First-principles data

m-HfO2 (001) slab in vacuum (P21/c, 6 cation layers), in-plane lattice relaxed, with areas as cut, bare; r2SCAN+rVV10 (remark: not checked against measurements); ECoN in cation layer 1 from the surface (mean of both sides): 4.9; ECoN in cation layer 2 from the surface (mean of both sides): 6.2; ECoN in cation layer 3 from the surface (mean of both sides): 6.4
gas-phase reaction SiCl4 → SiCl3 + Cl; PBE0-D3(BJ); bond dissociation enthalpy at 298 K: 443.7 kJ mol⁻¹; reaction entropy change at 298 K, 1 bar: 153 J/(mol K)
clean ruthenium (0001) surface, reaction [C5H6O2]H* + Ti(NMe2)4 → [C5H6O2]Ti(NMe2)3* + HNMe2 (Ti(NMe2)4 = tetrakis(dimethylamido)titanium) at a full inhibitor layer of acetylacetone (enol) (bound by Hacac → C5H7O2* + ½ H2; 2.5 per nm²), less one molecule per cell,, 1.57 nm² cell, gas at 10 Pa; transition-state theory on rev-vdW-DF2//r2SCAN+rVV10 (remark: not checked against measurements; with estimated vibrations); base-10 logarithm of the unimolecular rate constant from the adsorbed state in s⁻¹ at 250 °C: 9.8; decadic logarithm of the reverse reaction rate constant, k in s⁻¹, at 250 °C: 9.8; lg of the reactive collision probability at the surface at 250 °C: -2.7
wurtzite GaN co-doped with Mg (16.7% of cation sites) and Zr (16.7% of cation sites), (0001) film at -2% biaxial strain, one quasi-random Ga32Mg8Zr8N48 cell; r2SCAN+rVV10; density ρ: 5.561 g/cm^3; effective IR-active phonon frequency for E ⊥ c: 545 cm⁻¹; effective frequency of polar phonons polarised along c: 486 cm⁻¹
the reactant complex of the gas-phase ligand exchange PtCl2(CO)2 + BH3 → PtHCl(CO)2 + BH2Cl, singlet; r2SCAN-D4//ωB97X-D3(BJ) (remark: not checked against measurements); enthalpy relative to the separated reactants at 298 K: -39.9 kJ mol⁻¹
Ti-substituted wurtzite Zn0.67Mg0.33O (cation-site fraction 2.08%) with compensating cation vacancies (cation-site fraction 2.08%), stress-free, one quasi-random Zn30Mg16TiO48 cell, uniform polarization reversal through the layered hexagonal structure; r2SCAN+rVV10; transition-state cell volume normalized per cation site: 22.65 Å^3; c/a ratio in the transition-state geometry: 1.357; calculated energy band gap (at the transition state): 2.0 eV
AuCd3 (space group P63cm, hexagonal), r2SCAN structure; r2SCAN + Boltzmann transport with a constant mean free path (remark: this method missed its lab check; the bands' parts of the mean Hall coefficient nearly cancel, so unequal scattering could change even its sign); apparent Hall density at T = 295 K based on the magnitude of the average RH: 4.56 ×10²² cm⁻³; μ_Hall/ℓ (T = 295 K, MFP ℓ in nm): 0.860 cm²/Vs
the gas-phase abstraction Ni(tmeda)Cl2 + H → Ni(tmeda)Cl + HCl, tmeda: tetramethylethylenediamine; PBE0-D3(BJ)//ωB97X-D3(BJ) (remark: the same calculation in ωB97M-V missed its lab check on activation energies; the saddle lies below the separated products); ΔH‡(298 K) relative to separated reactants on the doublet surface: -75.4 kJ mol⁻¹
clean copper (111) surface, reaction C2H5O* → C2H5* + O* at a full inhibitor layer of ethanol (bound by EtOH → C2H5O* + ½ H2; 4.7 per nm²), 1.48 nm² cell; transition-state theory on optB88-vdW//r2SCAN+rVV10 (remark: r2SCAN+rVV10 missed its lab check on layers' densities and losses; the product can fall back, so it assumes a further step that takes 1 s; the products may lie far above their lowest places; with estimated vibrations); log10 of the net rate per site in s⁻¹ at 150 °C, for this reaction in the absence of competing ones: -10.1; log10 of the net rate per site in s⁻¹ at 250 °C, for this reaction in the absence of competing ones: -8.1; log10 of the net rate per site in s⁻¹ at 350 °C, for this reaction in the absence of competing ones: -6.8; log10 of the net rate per site in s⁻¹ at 450 °C, for this reaction in the absence of competing ones: -5.8
amorphous mixed oxide of indium, gallium and zinc in the atomic proportions 4:1:1, O atom (bonded to 4 In at 2.08 to 2.31 Å), defect-free, quenched sample 2; DFT (r2SCAN) (remark: such values missed their lab check; a learned potential made the glass); nuclear quadrupole coupling constant C_Q of ¹⁷O: -1.76 MHz; ηQ: 0.52
1L-SnSe in the SnS-type phase, at +4% biaxial strain, uniform polarization reversal at fixed lattice, s is the path length over all atoms; r2SCAN+rVV10 (remark: not checked against measurements); energy at reaction coordinate s = 0.2 Å with respect to the initial structure: 40.0 meV per 4-atom cell; energy at reaction coordinate s = 0.4 Å with respect to the initial structure: 97.4 meV per 4-atom cell; energy at reaction coordinate s = 0.62 Å with respect to the initial structure: 122.7 meV per 4-atom cell; energy at reaction coordinate s = 0.78 Å with respect to the initial structure: 109.2 meV per 4-atom cell; energy at reaction coordinate s = 0.97 Å with respect to the initial structure: 91.8 meV per 4-atom cell
the gas-phase reaction TaF4(NMe2) → TaF3(NMe2) + F; a collision-limit estimate on ωB97M-V//PBE0-D3(BJ) (remark: not checked against measurements); maximum possible log10 k∞ at 200 °C, k∞ in s⁻¹: -47.1; maximum possible log10 k∞ at 300 °C, k∞ in s⁻¹: -35.8; maximum possible log10 k∞ at 400 °C, k∞ in s⁻¹: -27.9
the gas-phase dissociation RhH(CO)2 → Rh(CO)2 + H; B2GP-PLYP-D3(BJ)//ωB97X-D3(BJ) (remark: not checked against measurements); bond dissociation energy at 0 K: 2.83 eV
clean (100) surface of MgO following HF adsorption to a coverage of 17.0 molecules/nm², removal of one surface atom as H2O(g), 1.41 nm² cell; r2SCAN+rVV10 (remark: not checked against measurements; a rebuilt layer, which a real surface needn't reach; an upper bound); E_removal (easiest site found, any ligands from the surface): 1.05 eV
HfZrO4 (space group Cmmm), Ga on Hf's site, with the pure elements as reservoirs; rev-vdW-DF2 with HSE06 band edges (remark: not checked against measurements); E_form (EF at midgap): 5.60 eV; lowest-formation-energy charge state at midgap: -1 e
gas-phase ion-pair formation e⁻ + SnH3(NEt2) → SnH3⁻ + NEt2⁺ (rearranged) + e⁻; B2GP-PLYP-D3(BJ)//ωB97X-D3(BJ) (remark: not checked against measurements); 0 K thermochemical threshold energy: 5.83 eV